{"compound": "CH3F(ads) on a-SiO2, OH site density 4.1 /nm²", "system": "coverage 0.69 per nm², intact", "method": "r2SCAN+rVV10", "remark": "one small patch, and a learned potential made the glass; the surface is metastable, as it has a lower form", "deformation energy of the surface [eV]": 0.11, "adsorbate deformation energy [eV]": 0.01, "interaction energy of the deformed adsorbate and surface [eV]": -0.65, "ΔE_c,nl on adsorption (nonlocal dispersion term) [eV]": -0.13, "adsorption-induced change in zero-point energy [eV]": 0.03, "largest harmonic wavenumber of the adsorbed species [1/cm]": 3168}
{"compound": "H2O adsorbed on hydroxylated monoclinic ZrO2(-111), with 2.3 terminal OH, 2.3 bridging OH and 2.3 H2O per nm²", "system": "coverage 0.75 per nm², intact", "method": "r2SCAN+rVV10", "deformation energy of the surface [eV]": 0.45, "adsorbate deformation energy [eV]": 0.06, "interaction energy of the deformed adsorbate and surface [eV]": -1.57, "ΔE_c,nl on adsorption (nonlocal dispersion term) [eV]": -0.14, "adsorption-induced change in zero-point energy [eV]": 0.11, "largest harmonic wavenumber of the adsorbed species [1/cm]": 3739}
{"compound": "benzene adsorbed on Mo(110), with half a layer of O in threefold hollows (2×1)", "system": "coverage 0.89 per nm², intact", "method": "r2SCAN+rVV10", "deformation energy of the surface [eV]": 0.02, "adsorbate deformation energy [eV]": 0.01, "interaction energy of the deformed adsorbate and surface [eV]": -0.78, "ΔE_c,nl on adsorption (nonlocal dispersion term) [eV]": -0.47}
{"compound": "SiH3(NiPr2) adsorbate on the clean (111) surface of copper", "system": "coverage 1.14 per nm², intact", "method": "r2SCAN+rVV10", "remark": "at best metastable, as a reacted form is lower in r2SCAN+rVV10", "deformation energy of the surface [eV]": 0.06, "adsorbate deformation energy [eV]": 1.29, "interaction energy of the deformed adsorbate and surface [eV]": -2.54, "ΔE_c,nl on adsorption (nonlocal dispersion term) [eV]": -0.71}
{"compound": "TiCl4 on unpassivated AlN(10-10)", "system": "coverage 1.08 per nm², intact", "method": "r2SCAN+rVV10", "remark": "partly dissociated, with a bond stretched by over 18%", "deformation energy of the surface [eV]": 3.07, "adsorbate deformation energy [eV]": 5.83, "interaction energy of the deformed adsorbate and surface [eV]": -13.69, "ΔE_c,nl on adsorption (nonlocal dispersion term) [eV]": -0.60, "adsorption-induced change in zero-point energy [eV]": 0.04, "largest harmonic wavenumber of the adsorbed species [1/cm]": 467}
{"compound": "MoCl5 adsorbed on Si0.5Ge0.5(100)-(2×1), with one Cl on each dimer atom", "system": "coverage 0.82 per nm², intact", "method": "r2SCAN+rVV10", "remark": "one random arrangement of the alloy", "deformation energy of the surface [eV]": 0.03, "adsorbate deformation energy [eV]": 0.07, "interaction energy of the deformed adsorbate and surface [eV]": -0.51, "ΔE_c,nl on adsorption (nonlocal dispersion term) [eV]": -0.34, "adsorption-induced change in zero-point energy [eV]": 0.02, "largest harmonic wavenumber of the adsorbed species [1/cm]": 463}
{"compound": "H2O2 adsorbed on Si(111), with one H on each top Si atom", "system": "coverage 0.87 per nm², intact", "method": "r2SCAN+rVV10", "remark": "at best metastable, as a reacted form is lower in r2SCAN+rVV10", "deformation energy of the surface [eV]": 0.02, "adsorbate deformation energy [eV]": 0.00, "interaction energy of the deformed adsorbate and surface [eV]": -0.22, "ΔE_c,nl on adsorption (nonlocal dispersion term) [eV]": -0.11, "adsorption-induced change in zero-point energy [eV]": 0.03, "largest harmonic wavenumber of the adsorbed species [1/cm]": 3729}
{"compound": "CH3 adsorbed on Ir(111)-(2×2)-O with 0.25 ML O in fcc hollows", "system": "coverage 0.98 per nm², intact", "method": "r2SCAN+rVV10", "deformation energy of the surface [eV]": 0.08, "adsorbate deformation energy [eV]": 0.30, "interaction energy of the deformed adsorbate and surface [eV]": -2.65, "ΔE_c,nl on adsorption (nonlocal dispersion term) [eV]": -0.21, "adsorption-induced change in zero-point energy [eV]": 0.18, "largest harmonic wavenumber of the adsorbed species [1/cm]": 3119}
{"compound": "C2H4 at the β-Si3N4(0001) surface with F and NH densities of 6.0 and 6.0 per nm²", "system": "coverage 0.67 per nm², intact", "method": "r2SCAN+rVV10", "deformation energy of the surface [eV]": 0.01, "adsorbate deformation energy [eV]": 0.00, "interaction energy of the deformed adsorbate and surface [eV]": -0.29, "ΔE_c,nl on adsorption (nonlocal dispersion term) [eV]": -0.15, "adsorption-induced change in zero-point energy [eV]": 0.03, "largest harmonic wavenumber of the adsorbed species [1/cm]": 3224}
{"compound": "atomic Cl adsorbed on fluorinated bixbyite Y2O3(111), with 3.1 bridging F per nm²", "system": "coverage 0.52 per nm²", "method": "r2SCAN+rVV10", "remark": "a self-trapped state could be lower; the gap nearly closes, so it's sensitive to the cell and method", "deformation energy of the surface [eV]": 0.88, "interaction energy of the deformed adsorbate and surface [eV]": -3.08, "ΔE_c,nl on adsorption (nonlocal dispersion term) [eV]": -0.15, "adsorption-induced change in zero-point energy [eV]": 0.03, "largest harmonic wavenumber of the adsorbed species [1/cm]": 213}
{"compound": "hydroxylated monoclinic HfO2(-111) (2.3 terminal OH and 2.3 bridging OH per nm²) with adsorbed SiI4", "system": "coverage 0.76 per nm², intact", "method": "r2SCAN+rVV10", "remark": "partly dissociated, with a bond stretched by over 18%; at best metastable, as a reacted form is lower in r2SCAN+rVV10", "deformation energy of the surface [eV]": 1.52, "adsorbate deformation energy [eV]": 2.21, "interaction energy of the deformed adsorbate and surface [eV]": -5.08, "ΔE_c,nl on adsorption (nonlocal dispersion term) [eV]": -0.66, "adsorption-induced change in zero-point energy [eV]": 0.02, "largest harmonic wavenumber of the adsorbed species [1/cm]": 726}
{"compound": "Cl2 on unpassivated MgO(100)", "system": "coverage 0.71 per nm², intact", "method": "r2SCAN+rVV10", "deformation energy of the surface [eV]": 0.08, "adsorbate deformation energy [eV]": 0.18, "interaction energy of the deformed adsorbate and surface [eV]": -1.01, "ΔE_c,nl on adsorption (nonlocal dispersion term) [eV]": -0.14, "adsorption-induced change in zero-point energy [eV]": 0.02, "largest harmonic wavenumber of the adsorbed species [1/cm]": 372}
{"compound": "Si(OEt)4 adsorbed on bare TiN(100)", "system": "coverage 0.86 per nm², intact", "method": "r2SCAN+rVV10", "deformation energy of the surface [eV]": 0.62, "adsorbate deformation energy [eV]": 3.74, "interaction energy of the deformed adsorbate and surface [eV]": -6.42, "ΔE_c,nl on adsorption (nonlocal dispersion term) [eV]": -0.99}
{"compound": "HfF4 adsorbate on the clean (0001) surface of ruthenium", "system": "coverage 0.99 per nm², intact", "method": "r2SCAN+rVV10", "deformation energy of the surface [eV]": 0.14, "adsorbate deformation energy [eV]": 2.46, "interaction energy of the deformed adsorbate and surface [eV]": -4.07, "ΔE_c,nl on adsorption (nonlocal dispersion term) [eV]": -0.49, "adsorption-induced change in zero-point energy [eV]": 0.01, "largest harmonic wavenumber of the adsorbed species [1/cm]": 640}
{"compound": "SiF4 on bare θ-TaN(0001) with an Ta outermost layer", "system": "coverage 1.12 per nm², intact", "method": "r2SCAN+rVV10", "remark": "the surface is metastable, as it has a lower form; at best metastable, as a reacted form is lower in r2SCAN+rVV10", "deformation energy of the surface [eV]": 0.19, "adsorbate deformation energy [eV]": 3.67, "interaction energy of the deformed adsorbate and surface [eV]": -5.09, "ΔE_c,nl on adsorption (nonlocal dispersion term) [eV]": -0.37, "adsorption-induced change in zero-point energy [eV]": -0.02, "largest harmonic wavenumber of the adsorbed species [1/cm]": 927}
{"compound": "SiF2 adsorbed on bare C54-TiSi2(001)", "system": "coverage 0.64 per nm², intact", "method": "r2SCAN+rVV10", "remark": "the thin slab distorts; the surface is metastable, as it has a lower form; a bond of the surface opens", "deformation energy of the surface [eV]": 0.35, "adsorbate deformation energy [eV]": 0.20, "interaction energy of the deformed adsorbate and surface [eV]": -3.20, "ΔE_c,nl on adsorption (nonlocal dispersion term) [eV]": -0.21, "adsorption-induced change in zero-point energy [eV]": 0.06, "largest harmonic wavenumber of the adsorbed species [1/cm]": 870}
{"compound": "AlMe2(OiPr) adsorbed on bare rutile TiO2(110)", "system": "coverage 0.87 per nm², intact", "method": "r2SCAN+rVV10", "remark": "at best metastable, as a reacted form is lower in r2SCAN+rVV10", "deformation energy of the surface [eV]": 1.47, "adsorbate deformation energy [eV]": 1.34, "interaction energy of the deformed adsorbate and surface [eV]": -5.59, "ΔE_c,nl on adsorption (nonlocal dispersion term) [eV]": -0.60}
{"compound": "SiH2(ads) on a-Al2O3, OH site density 7.2 /nm²", "system": "coverage 0.90 per nm², intact", "method": "r2SCAN+rVV10", "remark": "one small patch, and a learned potential made the glass; the surface is metastable, as it has a lower form; at best metastable, as a reacted form is lower in r2SCAN+rVV10; a bond of the surface opens", "deformation energy of the surface [eV]": 0.56, "adsorbate deformation energy [eV]": 0.02, "interaction energy of the deformed adsorbate and surface [eV]": -2.76, "ΔE_c,nl on adsorption (nonlocal dispersion term) [eV]": -0.23, "adsorption-induced change in zero-point energy [eV]": 0.14, "largest harmonic wavenumber of the adsorbed species [1/cm]": 2051}
{"compound": "BuNH2 adsorbed on diamond(100)-(2×1), with one H on each dimer atom", "system": "coverage 0.99 per nm², intact", "method": "r2SCAN+rVV10", "deformation energy of the surface [eV]": 0.00, "adsorbate deformation energy [eV]": 0.00, "interaction energy of the deformed adsorbate and surface [eV]": -0.42, "ΔE_c,nl on adsorption (nonlocal dispersion term) [eV]": -0.32}
{"compound": "SiCl4 on the bare (110) surface of rutile GeO2", "system": "coverage 0.93 per nm², intact", "method": "r2SCAN+rVV10", "remark": "at best metastable, as a reacted form is lower in r2SCAN+rVV10", "deformation energy of the surface [eV]": 0.03, "adsorbate deformation energy [eV]": 0.02, "interaction energy of the deformed adsorbate and surface [eV]": -0.77, "ΔE_c,nl on adsorption (nonlocal dispersion term) [eV]": -0.43, "adsorption-induced change in zero-point energy [eV]": 0.02, "largest harmonic wavenumber of the adsorbed species [1/cm]": 637}
{"compound": "NH3 on the clean SrO-terminated tetragonal SrTiO3(001) surface", "system": "coverage 0.83 per nm², intact", "method": "r2SCAN+rVV10", "remark": "the real surface's reconstruction is left out", "deformation energy of the surface [eV]": 0.05, "adsorbate deformation energy [eV]": 0.05, "interaction energy of the deformed adsorbate and surface [eV]": -0.84, "ΔE_c,nl on adsorption (nonlocal dispersion term) [eV]": -0.12, "adsorption-induced change in zero-point energy [eV]": 0.09, "largest harmonic wavenumber of the adsorbed species [1/cm]": 3600}
{"compound": "SiMe2(NMe2)2 adsorbed on bare Cu2O(111)", "system": "coverage 0.81 per nm², intact", "method": "r2SCAN+rVV10", "remark": "the surface is metastable, as it has a lower form", "deformation energy of the surface [eV]": 0.57, "adsorbate deformation energy [eV]": 0.55, "interaction energy of the deformed adsorbate and surface [eV]": -3.03, "ΔE_c,nl on adsorption (nonlocal dispersion term) [eV]": -0.67}
{"compound": "GaN(0001) with OH on three of every four top Ga atoms and H2O on the fourth, with adsorbed MoO2Cl2", "system": "coverage 0.95 per nm², intact", "method": "r2SCAN+rVV10", "remark": "the slab has an unscreened polarization field; the surface is metastable, as it has a lower form; a bond of the surface opens", "deformation energy of the surface [eV]": 4.70, "adsorbate deformation energy [eV]": 2.81, "interaction energy of the deformed adsorbate and surface [eV]": -8.90, "ΔE_c,nl on adsorption (nonlocal dispersion term) [eV]": -0.55, "adsorption-induced change in zero-point energy [eV]": 0.04, "largest harmonic wavenumber of the adsorbed species [1/cm]": 984}
{"compound": "CH4 adsorbate on the clean (111) surface of aluminum", "system": "coverage 0.91 per nm², intact", "method": "r2SCAN+rVV10", "deformation energy of the surface [eV]": 0.00, "adsorbate deformation energy [eV]": 0.00, "interaction energy of the deformed adsorbate and surface [eV]": -0.12, "ΔE_c,nl on adsorption (nonlocal dispersion term) [eV]": -0.07, "adsorption-induced change in zero-point energy [eV]": 0.01, "largest harmonic wavenumber of the adsorbed species [1/cm]": 3141}